First-principles data

Within PBE0-D3(BJ)//ωB97X-D3(BJ), electron-attachment-induced OH loss from gas-phase Os(OH)₂ giving Os(OH)⁻ (remark: not checked against measurements; a ground state's spin is unsure) is found to have a thermochemical threshold energy at 0 K of 3.20 eV.

Within PBEsol + defect scattering theory, N at an interstitial site (Nᵢ) in dihafnium silicide (I4/mcm) (remark: not checked against measurements) is found to have a residual resistivity in the dilute limit (averaged over directions) of 55.0 μΩ cm per at.%.

Within LAK on r2SCAN geometries, an In atom (bonded to 6 O; 3.44 Å from the defect) at an O vacancy holding one H (charge -1; as H on metal; the missing O was bonded to 1 In, 1 Ga and 1 Zn; nearest metals In at 2.2 Å, In at 2.6 Å, Ga at 3.3 Å, Zn at 3.6 Å and Ga at 3.8 Å) in amorphous In-Ga-Zn-O (In:Ga:Zn = 2:1:1) (remark: such values missed their lab check, which had only other elements; a learned potential made the glass; it may ionize in a larger cell; metals trap two of the electrons, and in HSE06 such forms are almost never as stable as charge +1; includes a lasting rearrangement of the glass) is found to have a quadrupole coupling C_Q of ¹¹⁵In of -135 MHz.

Within ωB97X-D3(BJ), the gas-phase ligand-exchange reaction BBr₃ + SiH₃N(CH₃)₂ → BBr₂N(CH₃)₂ + SiH₃Br is found to have a B-Br distance (reacting bond in the first reactant) of 1.89 Å, a B-Br Mayer bond order (reacting bond in the first reactant) of 1.38, a Hirshfeld charge on the B in the first reactant of 0.09 e, a Si-N distance (reacting bond in the second reactant) of 1.72 Å, a Si-N Mayer bond order (reacting bond in the second reactant) of 1.11 and a Hirshfeld charge on the Si in the second reactant of 0.34 e.

Within RPBE//r2SCAN+rVV10, the reaction H* + H* → H2(g) (recombinative desorption) at two neighbouring top atoms (Ga-H and Ga-H) on H-covered GaN(0001), with one Si atom in the nearest like top site that isn't bonded to the site (H on three top atoms in four, 1.05 nm² cell) (remark: r2SCAN+rVV10 missed its lab check on barriers) is found to have an activation barrier of 1.84 eV and a reverse barrier (from the adsorbed products) of 0.10 eV.

a Pca2_1 Hf₀.₅Zr₀.₅O₂ (110) slab in vacuum (8 cation layers) (polar direction c, Hf/Zr/Hf/Zr plane sequence, each surface loses 3 O per 37 Å² cell and gains 2 F per O lost) was studied in LDA on r2SCAN+rVV10 geometries (remark: not checked against measurements; it may have no barrier to the lower form; only metastable), where its surface energy (mean of both faces, relative to the crystal and free HF and H2O at 0 K) equals -1.0 J/m2, its energy relative to the bulk monoclinic (P21/c) phase and free HF and H2O at 0 K equals -250.3 meV per cation, its energy change from the bare film (per O replaced by 2 F, taking up HF and giving off H2O, negative if favorable) equals -2.151 eV and its magnitude of the difference between its faces' vacuum levels equals 0.00 eV.

Within r²SCAN, a P self-interstitial (Pᵢ) in 3C-gallium phosphide (global-minimum configuration found for each charge state) (remark: not checked against measurements) is found to have a relaxation volume (charge +1, Fermi level at the valence band top) of 24.0 Å³, a relaxation volume (charge +1, Fermi level at the conduction band bottom) of 21.0 Å³, a slope of the formation energy with tensile biaxial strain in the (001) plane (charge +1, Fermi level at the valence band top, minimum over orientations) of -230 meV/%, a slope of the formation energy with tensile biaxial strain in the (001) plane (charge +1, Fermi level at the valence band top, maximum over orientations) of 6 meV/%, a slope of the formation energy with tensile strain under uniaxial stress along [110] (charge +1, Fermi level at the valence band top, minimum over orientations) of -121 meV/% and a slope of the formation energy with tensile strain under uniaxial stress along [110] (charge +1, Fermi level at the valence band top, maximum over orientations) of 21 meV/%.

Within HSE06 on r2SCAN geometries, S-doped InP (F-43m, 6.25% of P sites substituted, 1.2×10²¹ cm⁻³) (periodic dopant array, charge state q = 0, cell fixed to the undoped r2SCAN+rVV10 lattice, no SOC) (remark: not checked against measurements; the sampled k-points may miss some valleys) is found to have a Fermi level above the conduction band edge of 1.098 eV.

gas-phase negative ion formation via e⁻ + Ta(GeH₃)Cl₄ → Ta(GeH₃)Cl₃ + Cl⁻ was studied in ωB97M-V//ωB97X-D3(BJ) (remark: not checked against measurements), where its thermochemical threshold energy at 0 K equals 0.20 eV.

Within transition-state theory on r2SCAN+rVV10, MoOCl4 adsorbed on a full inhibitor layer of butylphosphonic acid (bound by BuPO3H2 + OH* → PC4H10O3* + H2O; 3.4 per nm²) on OH-terminated amorphous SiO₂ (4.1 OH nm⁻²) (1.45 nm² supercell, gas pressure 10 Pa) (remark: not checked against measurements; one patch of a glass that a learned potential made; the slab has a lower form; with estimated vibrations) is found to have a log10 of the equilibrium fractional coverage by the intact molecule, ignoring reactions (400 °C) of -7.8.

Within HSE06, a same-plane nearest-neighbor tellurium vacancy pair in an isolated 2H-WTe₂ monolayer is found to have a most stable charge with Fermi level in mid gap of 0.00 e, a highest stable charge of 1 e and a lowest stable charge of -2 e.

CH₂NC(CH₃)NC/Ru(10-15) was studied in rev-vdW-DF2, where its net Bader charge on the adsorbate equals -1.00 e, its work function change on adsorption (one adsorbate per 1.35 nm²) equals -0.39 eV and its highest harmonic wavenumber of the adsorbate equals 3044 cm-1.

An oxygen–titanium divacancy (VO–VTi) in tetragonal strontium titanate (charge -1, spin 1/2, on the O site with 4 Sr and 2 Ti at a mean 2.49 Å, about C1 symmetry, nucleus: O with 2 Ti at 1.89 to 2.05 Å and 2 Sr at 2.73 Å, 5.04 Å from the atom with the most spin) was studied in HSE06 (remark: this charge is never the stable one; some of the distortion may be the host's own), where its isotropic ¹⁷O hyperfine coupling a equals -3.30 MHz, its axial ¹⁷O hyperfine coupling b (A∥ = a + 2b) equals -2.99 MHz, its quadrupole coupling eQVzz/h of ¹⁷O equals -1.17 MHz, its field-gradient asymmetry η equals 0.55, its net spin on the atom (in its Voronoi cell) equals 0.017 electrons and its net s spin on the atom (in its PAW sphere) equals 0.001 electrons.

Within RPBE on r2SCAN geometries, the recoil ejection of Cu from the surface of bare Cu(110) surface (kick along the outward normal to the Cu atom, which has 7 Cu-Cu bonds to the surface and is outermost, 0.72 nm² cell at 0 K) (remark: the same calculation in r2SCAN missed its lab check on differences between elements' cohesive energies) is found to have a frozen-atom removal energy (to take neutral Cu far away with every atom frozen) of 3.17 eV.

Within LAK ΔSCF on r2SCAN geometries, an O atom (neighbours Ga at 1.80 Å (which has 4 O), Ga at 1.83 Å (4 O), Ga at 2.34 Å (5 O); 2.99 Å from the defect) at an O vacancy (charge +2; the missing O was bonded to 1 Ga and 2 Zn; nearest metals Zn at 2.4 Å, Zn at 2.6 Å, Ga at 2.8 Å, Ga at 3.4 Å and Ga at 3.4 Å) in amorphous In-Ga-Zn-O (In:Ga:Zn = 1:3:2) (remark: not checked against measurements; a learned potential made the glass; without the cell's charged background, about 0.2 eV higher per unit of positive charge) is found to have a core-level O 1s binding-energy shift (relative to its element's mean in the defect-free film) of 0.02 eV.

Within r2SCAN+rVV10, the band of the wag of CH2 bonded to C and Si (mixed with the rock of CH3 bonded to C; one mode per cell) at the reacting site after the step N-H* + Si(nPr)Cl3 → N-Si(nPr)Cl2* + HCl on β-Si3N4(0001) with 6.0 NH2 and 6.0 NH per nm² (1.5 nm² cell) (remark: such values missed their lab check in r2SCAN+rVV10; the product may have lower forms) is found to have a harmonic wavenumber of 1211 cm-1 and a harmonic wavenumber with D in place of H of 1007 cm-1.